Computed values

HSE06+D3 predicts that OsO4 (space group I-42m, tetragonal) (4 GPa) has a volumetric change of -21.15 %.
rev-vdW-DF2 gives Zr2Pd3Ag (space group P4mm, tetragonal) (remark: doubtful: it includes the strain energy of another functional's geometry) a ΔH_f of -0.67 eV/atom.
DFT-PBEsol gives YPd2Zn (space group Fm-3m, cubic) a volume of 17.3 A^3/atom.
MGGAC predicts that V2MnIr3 (space group P4/mmm, tetragonal) has a computed band gap of 0.00 eV.
DFT (r2SCAN) gives Mg4NiGa (space group I422, tetragonal) (remark: without LO-TO splitting) a highest Γ-point phonon frequency of 295 1/cm.
r²SCAN+D3(BJ) gives 1T-TiS2 (space group P-3m1, trigonal) (+1.2% [1-100]/[11-20] shear strain) a lowest q = 0 optical phonon frequency ν_opt (minus sign if imaginary) of 137.4 1/cm.
r²SCAN+D3(BJ) gives Sn3TeSe8 (space group R-3m, rhombohedral) (+0.75% [11-20]/[0001] shear strain) a strain energy E_s of 0.038 meV per atom, a shearing stress (τ) of 0.061 GPa and a DOS within ~0.4 eV of E_F of 0.117 states/eV per atom.
DFT (r2SCAN) gives BaMg2As2 (space group I4/mmm, tetragonal) a second-order elastic constant C33 of 74.79 GPa, a second-order elastic constant C44 of 12.07 GPa, a Poisson's ratio (Hill) of 0.279, a longitudinal acoustic velocity (polycrystalline average) of 4.186 km/s, a speed of sound (shear waves, polycrystal) of 2.316 km/s and a Debye characteristic temperature from elastic data of 259.9 K.
DFT (r2SCAN) gives MoC (space group Cmcm) (at 4 GPa) a lowest q = 0 optical phonon frequency ν_opt (minus sign if imaginary) of 136.9 1/cm.
RPA@PBEsol predicts that MgNbPt2 (space group P4/mmm) (remark: doubtful: it includes the strain energy of another functional's geometry) has a ΔH_f of -0.78 eV/atom.
hybrid DFT (HSE06) predicts that V4InC2As (space group P-6m2, hexagonal) has a volume of 12.2 A^3/atom.
DFT-PBEsol gives TaW2MoN4 (space group Amm2, orthorhombic) a Debye characteristic temperature from elastic data of 566.9 K.
DFT-PBEsol gives Ga5AlAs2Sb4 (space group P3m1) (remark: without LO-TO splitting) a highest Γ-point phonon frequency of 322 1/cm.
DFT (r2SCAN) gives TaZnBi (space group I4/mmm, tetragonal) a DOS within ~0.2 eV of E_F of 0.313 states/eV per atom.
hybrid DFT (HSE06) predicts that Zr2Pb2CGe3 (space group Pmm2, orthorhombic) has a DOS within ~0.2 eV of E_F of 0.392 states/eV per atom.
DFT-PBEsol predicts that TaVGe (space group Fmmm, orthorhombic) has an electron-phonon resistivity at 300 K of 81.4 uOhm cm.